Calculated properties

Q: What does mBEEF give for neutral antisite Pd on the Y sublattice (Pd(Y)) in Y2PdGa intermetallic (space group Fm-3m) (32-atom supercell, referenced to the pure elements) (remark: doubtful: it includes the strain energy of another functional's geometry)?
A: The ΔEf is 1.0 eV.

Task: estimate the PBEsol result for a (100) film of YbRu2Si2 (about 8 Å thick, with Fe for the outermost Ru).
Answer: net magnetization 0.4 Bohr magnetons per atom